{"compound": "V2MoSi2", "space_group": "P4/mbm", "method": "GGA-PBEsol", "remark": "without LO-TO splitting", "ω_max(Γ) [cm^-1]": 490}
{"compound": "ScSbSe₃", "system": "sheet, in-plane ε_xx = ε_yy = +0.8%", "method": "PET-OMAD-S (machine-learned potential)", "remark": "without LO-TO splitting", "ω_max(Γ) [cm^-1]": 267}
{"compound": "Ti₂HfZrRh₁₂", "space_group": "I4/mmm", "method": "PET-OMat-S (machine-learned potential)", "remark": "without LO-TO splitting", "ω_max(Γ) [cm^-1]": 216}
{"compound": "Pd₆CoSi₇", "space_group": "P4/mmm", "method": "PET-OMat-S (machine-learned potential)", "remark": "without LO-TO splitting", "ω_max(Γ) [cm^-1]": 367}